First-principles data

Crystal  Symmetry  Theory  Average DOS within approximately ±0.2 eV of the Fermi level [states/eV per atom]
tetragonal In2Rh3Mg  P4/mmm  r2SCAN  0.236